Computed values

At the r²SCAN level, tetragonal YCu16In8B7Se32 (P-4, #81) (temperature: 300) shows a LTC in the direction of easiest heat flow at room temperature from the phonon Boltzmann equation at the r2SCAN level of 1.01 W/m-K, a directionally averaged lattice thermal conductivity κl at room temperature for a monoisotopic composition (Peierls–Boltzmann equation, r2SCAN) of 1.00 W/m-K, a fractional four-phonon contribution to the inverse lifetime of heat-carrying phonons at room temperature from Boltzmann transport theory at the r2SCAN level of 15.2 %, a phonon mean free path at 50% cumulative lattice thermal conductivity at room temperature (BTE, r2SCAN) of 49.1 nm, a κph,a (300 K, r2SCAN BTE) of 0.96 W/m-K and a b-axis κl at room temperature obtained by solving the BTE with the r²SCAN functional of 0.96 W/m-K.
At the r²SCAN level, orthorhombic Y4N2Te3 (Pnnm, #58) (temperature: 300) shows a LTC in the direction of easiest heat flow at room temperature from the phonon Boltzmann equation at the r2SCAN level of 3.78 W/m-K, a directionally averaged lattice thermal conductivity κl at room temperature for a monoisotopic composition (Peierls–Boltzmann equation, r2SCAN) of 2.62 W/m-K, a fractional four-phonon contribution to the inverse lifetime of heat-carrying phonons at room temperature from Boltzmann transport theory at the r2SCAN level of 4.0 %, a phonon mean free path at 50% cumulative lattice thermal conductivity at room temperature (BTE, r2SCAN) of 22.8 nm, a κph,a (300 K, r2SCAN BTE) of 1.99 W/m-K and a b-axis κl at room temperature obtained by solving the BTE with the r²SCAN functional of 2.00 W/m-K.